First-principles data

Formula  Case  Functional  Remark  Slab energy in excess of the bulk crystal and free HCl at 0 K, divided by the total area of both surfaces [J/m^2]  Total energy referenced to the bulk monoclinic (P21/c) crystal and isolated HCl molecules at T = 0 K [meV per cation]  Binding energy per adsorbed HCl relative to the pristine film (negative for favorable binding) [eV]
isolated slab with 6 metal-atom layers built from bulk P42/nmc ZrO₂ in the (110) orientation  Miller indices referred to a 3.6 × 3.6 × 5.2 Å cell, 1 HCl adsorbed per 26 Å² surface cell on each side  r2SCAN on r2SCAN+rVV10 geometries  not checked against measurements; the film left that phase as it relaxed, and what it became depends on the search  0.267  153.2  -2.654